Calculated properties

iron orthotantalate (FeTaO4) (I4_1md, No. 109), (100) surface plane by DFT (r2SCAN) => surface energy 0.83 J/m2
lutetium tungstate (Lu2W3O12) (Pbcn, No. 60) by hybrid DFT (HSE06) => computed minimum direct energy gap 6.29 eV
U2Co3Al9 (Cmcm) by DFT (r2SCAN) => rms group velocity of electrons at the Fermi energy 1.33 10⁵ m/s, plasma frequency ωp along a 0.56 eV, ωp,b 1.12 eV, plasma energy along the c direction 0.99 eV
copper(I) tetracyanoborate (CuBC4N4) (P-43m, No. 215), (110) surface plane by DFT (r2SCAN) => surface energy 0.29 J/m2
TaThC2(101) surface (Pnma, No. 62) by DFT (r2SCAN) => surface energy 1.96 J/m2
InBiTe2 (R-3m, No. 166) by DFT (r2SCAN) => V/N 33.7 Å³ per atom
Bi8Lu7LaO32 (I4, No. 79) by B3LYP => formation energy from the elements -2.05 eV per atom
Al31BiN32 (P-43m, No. 215) by hybrid DFT (HSE06) => computed band-gap energy (incl. SOC) 1.41 eV
SnMg8(301) surface (I4/mmm, No. 139) by DFT (r2SCAN) => surface energy 0.56 J/m2
W15OsSc16N48 (P1, No. 1) by DFT (r2SCAN) => highest magnetic moment on any atom 0.57 Bohr magnetons, net magnetization 0.00 T, energy of the lowest non-ferromagnetic order relative to the ferromagnetic state -1 meV per magnetic atom
Tl2WO4 (P-3m1), (0001) surface by DFT (r2SCAN) => surface energy 0.09 J/m2
W5N6(10-12) surface (P6_3/mcm, No. 193) by DFT (r2SCAN) => surface energy 2.80 J/m2
Hf24AlGe15 (Imm2) by DFT (r2SCAN) => shear modulus of elasticity 90 GPa, tensile modulus 222 GPa
NbZr5C6 (C2/m, No. 12), B interstitial defect (B(i)) by DFT (r2SCAN) => M_tot(host cell + one B atom) − M_tot(host cell) 0.00 Bohr magnetons
Hf4ON (P2/m, No. 10) by r²SCAN+rVV10 => bulk modulus B 192 GPa
Cu2MgCa2(110) surface (C2/c, No. 15) by DFT (r2SCAN) => surface energy 0.81 J/m2